DFT results

perovskite SrTiO$_3$ with 1 Al and 1 Ta both substituting for Ti per 4 formula units, lowest-energy configuration found, relaxed to zero stress, space group P4/m | PBEsol (remark: not checked against measurements) | min. optical phonon freq. at Γ (20 atoms/cell, no NAC): 67 1/cm | maximum zone-center optical frequency ω$_{max}$ for the 20-atom cell excluding LO-TO splitting: 854 1/cm
the gas-phase dissociative ionization e⁻ + NbEtCl4 → NbEtCl3⁺ + Cl + 2 e⁻ | B2GP-PLYP-D3(BJ)//ωB97X-D3(BJ) (remark: not checked against measurements) | thermochemical threshold at 0 K: 10.42 eV